formula	space group	case	method	remark	result
Ag2CrO2	P-3m1	-	PBEsol	-	DOS within ~0.4 eV of EF 0.432 states/eV per atom; spin polarisation of the electronic states near the Fermi level 86.47 %; maximum atom-resolved spin moment 2.296 μB
Cr2WTiN2	P4mm, no. 99	S atom occupying a N lattice site (SN) (next to 1 Cr, 1 Ti and 4 W), 1 in 8	PBEsol	-	DOS within ~0.4 eV of EF 0.516 states/eV per atom
HfZr3Se6Te2	P3m1	-	SCAN+rVV10	-	DOS within ~0.4 eV of EF 0.199 states/eV per atom
InTi3	Fm-3m, no. 225	neutral missing Ti atom (VTi) (next to 8 Ti), 32-atom cell	BEEF-vdW	-	DOS within ~0.4 eV of EF 1.337 states/eV per atom; spin polarisation of the electronic states near the Fermi level -12.95 %; cell spin magnetic moment 12.19 μB; maximum atom-resolved spin moment 1.202 μB
Cu3AsSe4	I-42m	Ir substituting for Cu (site 2 of 2), 1 in 12	BLYP	-	DOS within ~0.4 eV of EF 0.412 states/eV per atom
TaTi2B6	P-31m, no. 162	-	r2SCAN	-	DOS within ~0.4 eV of EF 0.214 states/eV per atom
V2U	Fd-3m, no. 227	-	r²SCAN+rVV10	-	DOS within ~0.4 eV of EF 1.593 states/eV per atom
WMo5N6	R32	-	TASK	-	DOS within ~0.4 eV of EF 0.519 states/eV per atom
WPd2Au2	Cm	-	rSCAN	-	DOS within ~0.4 eV of EF 0.587 states/eV per atom
A15 Mo3Si	Pm-3n	Cr substituting for Si, 1 in 8	r²SCAN+rVV10	-	DOS within ~0.4 eV of EF 0.505 states/eV per atom; spin polarisation of the electronic states near the Fermi level 6.23 %; cell spin magnetic moment 3.123 μB; maximum atom-resolved spin moment 2.691 μB
Sn2Mg5SrO	Cm, no. 8	-	PBEsol	-	DOS within ~0.4 eV of EF 0.304 states/eV per atom; Voigt–Reuss–Hill shear modulus 10.13 GPa; Hill-averaged Young's modulus 28.35 GPa; frequency of the highest optical mode at Γ in the computed cell 317.9 cm⁻¹; Sr6Sn2O–Mg6Sn2O mixing energy (P-3m1 endmembers as reference) 41.77 meV per atom; Poisson's ratio (Hill) 0.399
Co3Ir3Mo2	P-6m2, no. 187	Mn atom occupying a Mo lattice site (MnMo) (site 1 of 2), 1 in 6	PBEsol	-	DOS within ~0.4 eV of EF 0.893 states/eV per atom; spin polarisation of the electronic states near the Fermi level 13.70 %; cell spin magnetic moment 6.134 μB; maximum atom-resolved spin moment 2.287 μB
CuAl2O4	Fd-3m	Ag substituting for Cu, 1 in 4	HISS	doubtful: this method may have relaxed the cell to another structure than the given one	DOS within ~0.4 eV of EF 0.050 states/eV per atom; spin polarisation of the electronic states near the Fermi level -100 %
PtNbB	Cmcm, no. 63	Ga atom occupying a B lattice site (GaB), 1 in 10	r²SCAN+D3(BJ)	-	DOS within ~0.4 eV of EF 0.389 states/eV per atom
Ga4PdLa	Cmcm, no. 63	-	BEEF-vdW	-	DOS within ~0.4 eV of EF 0.352 states/eV per atom
LaZr8	I4/mmm	neutral He interstitial, 27-atom cell	r2SCAN	-	DOS within ~0.4 eV of EF 1.221 states/eV per atom
Pt6NiZn2	Fmmm	neutral Pt vacancy (next to 2 Ni, 8 Pt and 2 Zn), 27-atom cell	PBEsol	-	DOS within ~0.4 eV of EF 0.958 states/eV per atom; spin polarisation of the electronic states near the Fermi level -9.96 %; maximum atom-resolved spin moment 0.343 μB
Sn2Ni	Fm-3m, no. 225	neutral Sn antisite on the Ni site (SnNi), 24-atom cell	rev-vdW-DF2	doubtful	DOS within ~0.4 eV of EF 0.487 states/eV per atom
Al3GaLa3	P-1, no. 2	-	PBEsol	doubtful: the cells may differ in a second way, such as a distortion that only some of them made, so their differences needn't come from the stated change	DOS within ~0.4 eV of EF 0.607 states/eV per atom
AlHf3C2 MAX phase	-	-	PBEsol	-	DOS within ~0.4 eV of EF 0.255 states/eV per atom
NbRh	Pmma	-	LDA	-	DOS within ~0.4 eV of EF 0.997 states/eV per atom
Fe6Ga2N	P4/mmm	Cr substituting for Fe (12-fold site), 1 in 24	r2SCAN	doubtful	DOS within ~0.4 eV of EF 0.567 states/eV per atom; spin polarisation of the electronic states near the Fermi level -48.85 %; cell spin magnetic moment 53.14 μB; maximum atom-resolved spin moment 3.182 μB
AlNi3YB	P6/mmm, no. 191	-	LDA	-	DOS within ~0.4 eV of EF 0.618 states/eV per atom
V2ScBaO8	P-3m1, no. 164	neutral missing O atom (Va(O)) (1-fold site), 36-atom cell	HSE06	-	DOS within ~0.4 eV of EF 0.162 states/eV per atom; spin polarisation of the electronic states near the Fermi level -33.76 %; cell spin magnetic moment 1 μB; maximum atom-resolved spin moment 0.394 μB